Simulation summary

Within r²SCAN+rVV10, B1 MgO with 4 substitutional Ba on the Mg sublattice per 16-formula-unit supercell (P1, one SQS, σij = 0) (remark: not checked against measurements; the rock-salt cell is probably only metastable; the rock-salt cell is partly reconstructed) is found to have a largest deviation of Ba from its ideal lattice site of 0.86 angstrom.